Calculated properties

Q: What does r2SCAN with a full core hole give for an O atom (of a hydroxyl; neighbours Zn at 1.93 Å (which has 4 O), In at 2.08 Å (6 O); H at 0.986 Å; 0.99 Å from the defect) at interstitial H (charge +1; as a hydroxyl; nearest metals Zn at 2.5 Å, In at 2.6 Å, Ga at 3.0 Å, In at 3.0 Å and In at 3.2 Å) in non-crystalline InGaZnO4 (1 eV smearing, energy calibration from the experimental ZnO peak position) (remark: not checked against measurements; a learned potential made the glass; includes a lasting rearrangement of the glass)?
A: The O K-edge XANES peak cross-section (only peak) is 1.54 Mb.